DFT results

fcc elemental iron, (001) slab, film thickness 7.0 Å by DFT (PBEsol) (remark: not the ground state) -> magnetic moment per atom 2.56 μB/atom